formula	case	method	remark	initial-state contribution to the O 1s binding energy shift from the average over O atoms in the defect-free film [eV]	defect-induced initial-state shift in the O 1s binding energy of the same atom [eV]
InGaZnO4 with an amorphous structure	O atom (of a hydroxyl; neighbours Zn at 2.08 Å (which has 4 O), In at 2.22 Å (6 O), Zn at 2.26 Å (5 O); H at 0.969 Å; 0.97 Å from the defect) at interstitial H (charge -1; as a hydroxyl; nearest metals Zn at 2.4 Å, Zn at 2.5 Å, In at 2.6 Å, Zn at 3.0 Å and Ga at 3.4 Å)	DFT-r2SCAN	not checked against measurements; a learned potential made the glass; metals trap two of the electrons, and in HSE06 such forms are almost never as stable as charge +1; without the cell's charged background, about 0.2 eV higher per unit of positive charge; with the core hole its sign may differ	0.43	0.18